First-principles data

Compound & System & Method & Remark & log₁₀ of the Arrhenius prefactor for the surface reaction starting from the adsorbed state, in s⁻¹, at 250 °C & log10 of the surface reaction rate constant relative to the adsorbed state, k in s⁻¹, T = 250 °C \\
\hline
a-SiO2 (4.1 OH/nm²) & reaction O-[C3H9Si]* + ZrCl4 → O-ZrCl3* + [C3H9Si]Cl at a full inhibitor layer of (dimethylamino)trimethylsilane (bound by SiMe3(NMe2) + H* → SiC3H9* + C2H7N; 2.8 per nm²), 1.45 nm² supercell, gas pressure 10 Pa & transition-state theory on r²SCAN+rVV10 & not checked against measurements; one patch of a glass that a learned potential made; the slab has a lower form; with estimated vibrations & 11.1 & -4.9 \\